## amorphous Si₃N₄ with surface NH₂ (4.3 nm⁻²) and NH (4.3 nm⁻²), band of the rock of CH3 bonded to N (the 3rd highest in wavenumber of 4 such; 3 modes per cell) at the reacting site after the step N-H* + Hf(NMe2)4 → N-Hf(NMe2)3* + HNMe2, 1.2 nm² surface cell
DFT (PBEsol) results
remark: not checked against measurements; one small patch, and a learned potential made the glass; the product may have lower forms
surface-normal component of the infrared intensity per cell: 0.9 km/mol

## GaInZnO₄ in R3m, #160, Be on the Ga site, ordered approximant, net defect charge -1 e, 1×10²⁶ defects/m³, e-ph scattering omitted
PBEsol (partly with r2SCAN force constants) + T-matrix and Boltzmann transport results
remark: the same calculation in r2SCAN missed its lab check on dopants that give free carriers; the defect's scattering is probably a little low; the real, disordered material conducts heat much less well
mode-averaged phonon-defect scattering rate at 1 THz with only the interatomic force constants (IFCs) perturbed: 0.31 ns⁻¹
mode-averaged phonon-defect scattering rate at 1.5 THz with only the interatomic force constants (IFCs) perturbed: 2.1 ns⁻¹

## argutite (GeO₂), Gd on the Ge site
DD-RSH-CAM results
remark: a further charge may be stable; this method missed its lab check
maximum stable charge state: 1 e
lowest stable charge state: -1 e

## Pt in Fm3̄m, #225, He–vacancy complex, He atmosphere, P = 1 bar, vacancy fraction at its equilibrium value, no compounds assumed to form
RPBE on rescaled r2SCAN geometries results
remark: not checked against measurements; run without spin, though r2SCAN would give the crystal moments
log₁₀ solubility of He (He/host atomic ratio) at 100 °C: -32.5
log₁₀ solubility of He (He/host atomic ratio) at 400 °C: -20.7
log₁₀ solubility of He (He/host atomic ratio) at 800 °C: -15.3

## wurtzite AlN, defect pair of a native N interstitial and a native N interstitial, charge -1, spin 1/2, about C1 symmetry, nucleus: Al with 4 N at 1.82 to 1.90 Å, 4.18 Å from the atom with the most spin
r2SCAN on HSE06 geometries results
aluminum-27 nuclear quadrupole coupling eQV_zz/h: -5.03 MHz
net unpaired spin inside the atomic Voronoi polyhedron: 0.006 electrons

## gas-phase dissociative ionization e⁻ + guan → (CH3)2CHNCNCH(CH3)2 + NMe2⁺ (rearranged) + 2 e⁻, parent molecule: the neutral radical of the N,N'-diisopropyl-2-dimethylamidoguanidinato ligand
PBE0-D3(BJ)//ωB97X-D3(BJ) results
remark: not checked against measurements
0 K thermochemical threshold energy: 6.68 eV

## zinc-blende GaP in F4̄3m, #216, Ag interstitial defect, at the lowest point of the migration energy curve
DFT (PBEsol) results
remark: a rival form or path lies close; not checked against measurements
elastic dipole P at charge +1, Fermi level at the valence band maximum, with Pij = P δij (positive for expansion of the host): 9.3 eV

## tetragonal rutile SnO₂, C on the O site, charge state -1, 1 unpaired electron, free-carrier scattering neglected, defect concentration 1 × 10²⁰ cm⁻³
HSE06 (partly with r2SCAN force constants) + T-matrix and Boltzmann transport results
remark: the same calculation in r2SCAN missed its lab check on dopants that give free carriers; the defect's scattering is probably a little low; leaves out scattering by the defect's spin or reorientation
mode-averaged phonon-defect scattering rate at 1.5 THz with only the interatomic force constants (IFCs) perturbed: 0.24 ns⁻¹
mode-averaged phonon-defect scattering rate at 2 THz with only the interatomic force constants (IFCs) perturbed: 0.82 ns⁻¹
mode-averaged phonon-defect scattering rate at 3 THz with only the interatomic force constants (IFCs) perturbed: 8.8 ns⁻¹
mode-averaged phonon-defect scattering rate at 4 THz with only the interatomic force constants (IFCs) perturbed: 25 ns⁻¹
mode-averaged phonon-defect scattering rate at 6 THz with only the interatomic force constants (IFCs) perturbed: 27 ns⁻¹
mode-averaged phonon-defect scattering rate at 8 THz with only the interatomic force constants (IFCs) perturbed: 56 ns⁻¹